At the HSE06 on r²SCAN geometries level, a Ga atom (neighbours O at 1.85, 1.88 and 1.89 Å; H at 2.06 Å; nearest metal Ga at 2.71 Å; 1.79 Å from the defect) with the most spin in its sphere at an O vacancy holding one H (charge 0; as H on metal; the missing O was bonded to 3 Ga; nearest metals Ga at 1.6 Å, Ga at 1.8 Å, Ga at 2.0 Å, Ga at 3.2 Å and Ga at 3.4 Å) in Ga2O3 (amorphous) (remark: not checked against measurements; a learned potential made the glass; this method's Ga and In couplings were 30 to 70% too small in two measured radicals; the isotropic part lacks core polarization; this form is never the stable one in HSE06) shows a ⁶⁹Ga Fermi-contact hyperfine constant of 1272 MHz, a ⁶⁹Ga hyperfine tensor principal component with the smallest absolute value of 1227 MHz, an intermediate-magnitude principal value of the ⁶⁹Ga hyperfine tensor of 1228 MHz and a principal value of A(⁶⁹Ga) with the largest magnitude of 1363 MHz.